Computed values

PBE gives the (001) surface of NaLuO2 (space group I41/amd) (5.0 Å film) a distance between the film's outermost nuclei of 3.049 Å.